Calculated properties

formula	symmetry	case	theory	remark	result
rhombohedral Sb2Se2S	R-3m	n-type carriers	r2SCAN + SOC	The undoped crystal's own electrons and holes change the coefficient by 10 μV/K or more up to 10¹⁸ per cm³ at 300 K, up to 10¹⁹ at 600 K and up to 10¹⁹ at 900 K, and the second set's often at heavier doping and lower temperature too. Those values, of which some even have their sign reversed, hang on the gap, and on giving electrons and holes the same relaxation time. r2SCAN usually makes a gap too narrow. HSE06 gives these bands a gap of 0.18 eV	Seebeck coefficient at room temperature and a carrier concentration of 1e+18 cm⁻³ -162 μV/K; Seebeck coefficient at room temperature and a carrier concentration of 1e+19 cm⁻³ -94 μV/K; Seebeck coefficient at room temperature and a carrier concentration of 1e+20 cm⁻³ -50 μV/K
orthorhombic ordered Cd0.75Zn0.25O	Cmmm	-	r²SCAN	has imaginary modes	lowest phonon frequency ω_min (imaginary shown as negative) -26 cm^-1
Y2Pt2O7	Fd-3m	holes	HSE06 + SOC	The holes are so heavy that they may hop rather than move in bands, which the calculation assumes	(S²σ/τ)_max at room temperature 13 ×10¹⁰ W/(m K² s); (S²σ/τ)_max at T = 600 K 18 ×10¹⁰ W/(m K² s); (S²σ/τ)_max at T = 900 K 20 ×10¹⁰ W/(m K² s)
triclinic ZnIn2CrO6	P1	-	r2SCAN+U	-	cv at 298 K 0.437 J/(g K)
B2S2O9	C2	-	r2SCAN and r2SCAN+rVV10	signs depend on the cell's orientation	electronic term of the EO tensor element r32 0.52 pm/V; electronic term of the EO tensor element r61 -0.56 pm/V; electronic term of the EO tensor element r43 0.51 pm/V; electronic term of the EO tensor element r12 -0.56 pm/V; electronic term of the EO tensor element r41 -0.30 pm/V; electronic term of the EO tensor element r22 -0.04 pm/V
rhombohedral potassium hexanitroruthenate(II)	R-3	hole carriers	HSE06 + SOC	The holes are so heavy that they may hop rather than move in bands, which the calculation assumes	Seebeck coefficient at room temperature and a carrier concentration of 1e+18 cm⁻³ 728 μV/K; Seebeck coefficient at room temperature and a carrier concentration of 1e+19 cm⁻³ 529 μV/K; Seebeck coefficient at room temperature and a carrier concentration of 1e+20 cm⁻³ 330 μV/K; Seebeck coefficient at room temperature and a carrier concentration of 1e+21 cm⁻³ 119 μV/K
hexagonal Mo9Se11	P63/m	-	r²SCAN	without LO-TO splitting	top zone-centre optical mode 304 cm^-1
orthorhombic Ta2Ni3S8	Pbam	hole carriers	r2SCAN + SOC	The undoped crystal's own electrons and holes change the coefficient by 10 μV/K or more up to 10¹⁹ per cm³ at 600 K and up to 10²⁰ at 900 K, and the second set's often at heavier doping and lower temperature too. Those values, of which some even have their sign reversed, hang on the gap, and on giving electrons and holes the same relaxation time. r2SCAN usually makes a gap too narrow. HSE06 gives these bands a gap of 1.08 eV	(S²σ/τ)_max at room temperature 8.8 ×10¹⁰ W/(m K² s); (S²σ/τ)_max at T = 600 K 15 ×10¹⁰ W/(m K² s); (S²σ/τ)_max at T = 900 K 22 ×10¹⁰ W/(m K² s)
orthorhombic dilithium acetylide	Immm	-	r²SCAN	-	highest polar LO phonon frequency 542 cm^-1
MnP4	Cc	-	r²SCAN	-	Mn RMS displacement per axis at 298 K 0.050 Å; P RMS displacement per axis at 298 K 0.059 Å
orthorhombic Y2BeO4	Pnma	hole carriers	r2SCAN + SOC	-	(S²σ/τ)_max at room temperature 6.8 ×10¹⁰ W/(m K² s); (S²σ/τ)_max at T = 600 K 15 ×10¹⁰ W/(m K² s); (S²σ/τ)_max at T = 900 K 19 ×10¹⁰ W/(m K² s)
Sr3Cr2HfO9	C2	-	r2SCAN+U and HSE06	-	static relative permittivity 39.7